First-principles data

crystal & symmetry & system & theory & remark & highest phonon wavenumber at q = 0 (without LO–TO splitting) [cm-1] \\
\hline
LuNi2Si2 & I4/mmm & -3% biaxial strain in the (001) plane & r2SCAN & without LO-TO splitting & 428 \\
ordered Mg0.5Zn0.5S0.25Se0.75 & P3m1 & +1% biaxial strain in the (0001) plane & PBEsol & without LO-TO splitting & 332 \\